Computed values

C diffusion along the Σ9 (111)/(-1-15)[1-10] asymmetric tilt grain boundary in fcc Cu; RPBE (remark: the same calculation in r2SCAN missed its lab check; metastable, as the host can rebuild around the defect); relative energy of interstitial C, referenced to the most stable C state there: 0.00 eV
C diffusion along the coincidence interface of Mo(110) with two sheets of graphene, matched at 16:22 surface cells, rotated by 6.2°, graphene strained by -0.1% and -2.6%; rev-vdW-DF2 (remark: the same calculation in r2SCAN missed its lab check; an idealized interface; some host atoms leave their sites in the lowest form); relative energy of interstitial C, referenced to the most stable C state there: 0.00 eV